Calculated properties

At the mBEEF level, CaPb2SnTe4 (P2/m, monoclinic) (remark: doubtful) shows a hole conductivity effective mass (directional harmonic mean) of 0.076 m0.
At the GGA-PBEsol level, KNaPdS2 (Cmc2_1, orthorhombic) (remark: doubtful) shows a hole conductivity effective mass (directional harmonic mean) of 2.187 m0.
According to rVV10, a sheet of Sb2SSeI2 (Pm) (3 layers) has a hole conductivity effective mass (directional harmonic mean) of 1.222 m0.
At the optB88-vdW level, ordered In0.75Al0.125Ga0.125Se0.75S0.25 (P1, triclinic) shows a hole conductivity effective mass (directional harmonic mean) of 0.264 m0.
According to rev-vdW-DF2, an isolated sheet of Hf2ZrSnS8 (Pm, monoclinic) (2 layers) has a hole conductivity effective mass (directional harmonic mean) of 0.353 m0.
At the rMS-RPBEl level, lead iron tantalate (Pb2FeTaO6) (I4/m, tetragonal) (remark: not the ground state; doubtful) shows a hole conductivity effective mass (directional harmonic mean) of 0.712 m0.
At the r2SCAN meta-GGA level, Cu4C4N4SeS3 (Cm) shows a hole conductivity effective mass (directional harmonic mean) of 0.727 m0 and a CuCNS–CuCNSe mixing energy (P63mc endmembers as reference) of 2.723 meV/atom.
At the MGGAC level, ordered Ga0.6Al0.4As0.6Sb0.4 (Cm, monoclinic) shows a hole conductivity effective mass (directional harmonic mean) of 0.242 m0.
At the r²SCAN+rVV10 level, ordered YGaI2.5Cl1.5 (P1, triclinic) shows a hole conductivity effective mass (directional harmonic mean) of 0.761 m0, a Voigt–Reuss–Hill shear modulus of 5.97 GPa, a Young's modulus E in the Hill approximation of 15.25 GPa, a maximum zone-centre vibrational frequency of the computational cell of 284.9 cm⁻¹, an YGaI4–YGaCl4 mixing energy (C2/m endmembers as reference) of 6.107 meV/atom and a Hill-averaged Poisson ratio of 0.278.
At the N12 level, SrCa2In4O9 (R32) (remark: doubtful) shows a hole conductivity effective mass (directional harmonic mean) of 2.065 m0.
According to GGA-PBEsol, ordered Cs1.5K0.25Na0.25S (I-42m, tetragonal) has a hole conductivity effective mass (directional harmonic mean) of 1.958 m0 and a maximum zone-centre vibrational frequency of the computational cell of 180.0 cm⁻¹.
According to mTASK, AgGa2AsSeS (C222_1, orthorhombic) has a hole conductivity effective mass (directional harmonic mean) of 0.319 m0.
At the BEEF-vdW level, Sb2Si2O7 (C2/m, monoclinic) shows a hole conductivity effective mass (directional harmonic mean) of 1.071 m0.
According to LAK, GaAl2In3P3Sb3 (Pmm2) has a hole conductivity effective mass (directional harmonic mean) of 0.248 m0.
At the optB88-vdW level, ordered Hg0.25Zn0.75Se (P3m1, trigonal) (remark: doubtful: the gap is so narrow that the bands may be inverted) shows a hole conductivity effective mass (directional harmonic mean) of 0.150 m0.
According to HSE06 hybrid DFT, Li2AgVS3Se (Cm, monoclinic) (remark: doubtful) has a hole conductivity effective mass (directional harmonic mean) of 1.274 m0.